First-principles data

| crystal | symmetry | system | theory | remark | result |
|---|---|---|---|---|---|
| Au2Bi3 | #194 | indium replacing gold, 1 in every 12 substituted | SG4 | - | density of states N(E) averaged over approximately E_F ± 0.4 eV 0.381 states/eV per atom |
| HfPdTe4 | #164 | iodine replacing tellurium (next to 3 Pd), 1 in every 16 substituted | OFR2 | - | density of states N(E) averaged over approximately E_F ± 0.4 eV 0.466 states/eV per atom |
| Cu2ZnPbSe4 | Fmm2 | - | DFT (PBEsol) | - | density of states N(E) averaged over approximately E_F ± 0.4 eV 0.373 states/eV per atom |
| V3W5 | #229 | niobium replacing vanadium, 1 in every 12 substituted | DFT (r2SCAN) | - | density of states N(E) averaged over approximately E_F ± 0.4 eV 0.620 states/eV per atom |
| RuAgO3 | #47 | neutral vacancy on the oxygen sublattice (2-fold site), 30 atoms per supercell | HISS | - | density of states N(E) averaged over approximately E_F ± 0.4 eV 0.277 states/eV per atom |
| WTi2SnS8 | #12 | neutral vacancy on the titanium sublattice, 36 atoms per supercell | rev-vdW-DF2 | - | density of states N(E) averaged over approximately E_F ± 0.4 eV 0.344 states/eV per atom |
| Ti2Co3Al | #65 | - | OFR2 | - | density of states N(E) averaged over approximately E_F ± 0.4 eV 0.457 states/eV per atom; spin polarization around the Fermi energy 69.87 %; highest spin magnetic moment among all atomic sites 0.927 μ_B |
| InCoF6 | R-3 | - | r2SCAN+SOC | doubtful: the run may have ended in a false, metastable or unconverged electronic or spin state | density of states N(E) averaged over approximately E_F ± 0.4 eV 0.346 states/eV per atom |
| TiFe4In | #216 | neutral iron on the titanium site, 24 atoms per supercell | WC | doubtful | density of states N(E) averaged over approximately E_F ± 0.4 eV 0.832 states/eV per atom; spin polarization around the Fermi energy -5.06 %; M_tot per cell 30.51 μ_B; highest spin magnetic moment among all atomic sites 2.767 μ_B |
| L12 Ni3Sn | #221 | germanium replacing nickel, 1 in every 24 substituted | DFT (PBEsol) | - | density of states N(E) averaged over approximately E_F ± 0.4 eV 0.587 states/eV per atom |
| Mg2Pt9Ni | #123 | neutral vacancy on the platinum sublattice (site 4 of 4), 48 atoms per supercell | DFT (PBEsol) | - | density of states N(E) averaged over approximately E_F ± 0.4 eV 0.978 states/eV per atom; spin polarization around the Fermi energy -0.55 %; highest spin magnetic moment among all atomic sites 0.073 μ_B |
| HfTaW2Si2 | Fmm2 | - | mBEEF | - | density of states N(E) averaged over approximately E_F ± 0.4 eV 0.653 states/eV per atom |
| CoMnO3 | #148 | iron replacing manganese, 1 in every 8 substituted | DFT (PBEsol) | - | density of states N(E) averaged over approximately E_F ± 0.4 eV 0.577 states/eV per atom; spin polarization around the Fermi energy 61.80 %; M_tot per cell 0.901 μ_B; highest spin magnetic moment among all atomic sites 2.498 μ_B |
| La2NTe | #66 | - | DFT (PBEsol) | - | density of states N(E) averaged over approximately E_F ± 0.4 eV 0.543 states/eV per atom |
| Pd4Au3Al | #139 | neutral gold on the aluminum site, 32 atoms per supercell | DFT (PBEsol) | - | density of states N(E) averaged over approximately E_F ± 0.4 eV 0.578 states/eV per atom |
| Ni5B3 | #69 | - | HSEsol | - | density of states N(E) averaged over approximately E_F ± 0.4 eV 0.302 states/eV per atom |
| TiPdTe4 | #164 | - | r2SCAN+SOC | - | density of states N(E) averaged over approximately E_F ± 0.4 eV 0.600 states/eV per atom |
| W2TiMoTe8 | P-6m2 | neutral W vacancy, 36-atom cell | HSE12s | - | density of states N(E) averaged over approximately E_F ± 0.4 eV 0.350 states/eV per atom |
| tantalum trisulfide | #11 | - | rev-vdW-DF2 | - | density of states N(E) averaged over approximately E_F ± 0.4 eV 0.170 states/eV per atom |
| W3Al | #223 | indium replacing aluminum, 1 in every 8 substituted | DFT (PBEsol) | - | density of states N(E) averaged over approximately E_F ± 0.4 eV 0.391 states/eV per atom |
| BaSrRu2O6 | #121 | antimony replacing ruthenium, 1 in every 6 substituted | r2SCAN+D3(BJ) | - | density of states N(E) averaged over approximately E_F ± 0.4 eV 0.258 states/eV per atom; spin polarization around the Fermi energy -70.91 %; M_tot per cell 9.004 μ_B; highest spin magnetic moment among all atomic sites 1.205 μ_B |
| WZn6 | Fm-3m | Cr substituting for W, 1 in 4 | HISS | doubtful | density of states N(E) averaged over approximately E_F ± 0.4 eV 0.216 states/eV per atom; M_tot per cell 2.38 μ_B |
| RuPt4NiGe4 | #38 | neutral vacancy on the platinum sublattice (site 2 of 2), 30 atoms per supercell | DFT (r2SCAN) | - | density of states N(E) averaged over approximately E_F ± 0.4 eV 0.455 states/eV per atom |
| Mo3Ir2Cu3 | R32 | neutral Ir vacancy, 32-atom cell | DFT (r2SCAN) | - | density of states N(E) averaged over approximately E_F ± 0.4 eV 0.692 states/eV per atom |